First-principles data

rev-vdW-DF2 gives the reaction Rh(cyclo[CH2CH2CHCHCH2CHCHCH])(Cp)* → Rh(Cp)* + cyclo[CH2CH2CHCHCH2CHCHCH]* on Rh(211) a length of the breaking Rh-C bond in the transition state of 2.26 angstrom, a magnitude of the imaginary frequency at the transition state in the rigid-slab approximation of 275 1/cm, a net Bader charge of the adsorbate at the transition state of -0.26 e and a ZPE correction to the forward barrier of -0.03 eV.
rev-vdW-DF2 gives the reaction RhCl(CO)2* → RhCl(CO)* + CO* on Si-terminated MnP-type RhSi(011) (axes b < a < c) precovered with 20.2 Rh per nm² (lateral cell area: 1.58 nm²) (remark: the surface itself rearranges) a length of the breaking Rh-C bond in the transition state of 2.52 angstrom, a magnitude of the imaginary frequency at the transition state in the rigid-slab approximation of 134 1/cm, a net Bader charge of the adsorbate at the transition state of -0.72 e and a ZPE correction to the forward barrier of -0.01 eV.